[r2SCAN + dilute-defect thermodynamics] hexagonal intermetallic Zr4Al3 (P6/mmm), zirconium-on-aluminum antisite (remark: not checked against measurements; uses lower magnetic states in which it wasn't relaxed): effective formation energy at 300 °C in the stoichiometric crystal = 1.59 eV, effective defect formation energy E_f,eff from the local Arrhenius slope of concentration at 300 °C, off-stoichiometric with 0.2 at.% excess Al = 3.19 eV, effective defect formation energy E_f,eff from the local Arrhenius slope of concentration at 300 °C, off-stoichiometric with 0.2 at.% excess Zr = 0.00 eV